Task: estimate the PBE+D3(BJ) result for LaSbN2I2 (Pmm2) (pressure: 1 GPa).
Answer: largest Sb–ligand distance in the first coordination shell 2.208 Å and volumetric strain -3.166 %

Q: What does PBEsol give for AlSb (Cmcm) (uniaxially strained by -1.5% along [010])?
A: The largest Sb–ligand distance in the first coordination shell is 2.853 Å and the avg. transverse strain ε_T is 0.443 %.

Task: estimate the PBEsol result for GeSb2Se2Te2 (Imm2).
Answer: largest Sb–ligand distance in the first coordination shell 3.189 Å

Task: estimate the PBE result for In5AlSb6 (Cm) (uniaxially strained by +0.75% along [010]).
Answer: largest Sb–ligand distance in the first coordination shell 2.905 Å and avg. transverse strain ε_T -0.269 %

Task: estimate the PBEsol result for ordered Ta0.5Nb0.5AsSb0.25P0.75 (Cm) ((010) plane strained biaxially by -1%).
Answer: largest Sb–ligand distance in the first coordination shell 2.807 Å and ε_zz (z normal to the (010) plane) 0.617 %

Task: estimate the PBE result for In3Ga3As5Sb (Cm) (uniaxially strained by +2.25% along [010]).
Answer: largest Sb–ligand distance in the first coordination shell 2.813 Å and avg. transverse strain ε_T -0.563 %

Q: What does PBE give for YScSb4 (Amm2) (at 1.5 GPa)?
A: The largest Sb–ligand distance in the first coordination shell is 3.749 Å and the volumetric strain is -2.458 %.

Q: What does r2SCAN give for In4N2PSb (Cm) ((001) plane strained biaxially by +1%)?
A: The largest Sb–ligand distance in the first coordination shell is 2.833 Å and the ε_zz (z normal to the (001) plane) is -1.223 %.

Q: What does PBEsol give for ordered Ga0.5Al0.5P0.5Sb0.5 (Pmm2) ((010) plane strained biaxially by -1%)?
A: The largest Sb–ligand distance in the first coordination shell is 2.596 Å and the ε_zz (z normal to the (010) plane) is 0.618 %.

Task: estimate the PBE result for In3As2Sb (Imm2) (uniaxially strained by -1% along [100]).
Answer: largest Sb–ligand distance in the first coordination shell 2.861 Å and avg. transverse strain ε_T 0.263 %

Task: estimate the PBE result for Pd2InSb (Pmma).
Answer: largest Sb–ligand distance in the first coordination shell 2.785 Å

Task: estimate the r2SCAN result for FeSbO4 (F222) ((100) plane strained biaxially by +1.6%).
Answer: largest Sb–ligand distance in the first coordination shell 2.006 Å and ε_zz (z normal to the (100) plane) -0.807 %

Q: What does PBE give for TlIn3SbBi3 (Amm2)?
A: The largest Sb–ligand distance in the first coordination shell is 3.958 Å.

Q: What does LDA give for LiSbSe2 (Cm) ((001) plane strained biaxially by -3%)?
A: The largest Sb–ligand distance in the first coordination shell is 3.221 Å and the ε_zz (z normal to the (001) plane) is 1.827 %.

Task: estimate the PBE+D3(BJ) result for Sb4S3Te3 (C2/m) (+2% biaxial strain in the (001) plane).
Answer: largest Sb–ligand distance in the first coordination shell 3.061 Å and ε_zz (z normal to the (001) plane) -1.440 %

Task: estimate the PBEsol result for clinocervantite (SbO2) (uniaxially strained by -1.5% along [100]).
Answer: largest Sb–ligand distance in the first coordination shell 2.210 Å and avg. transverse strain ε_T 0.310 %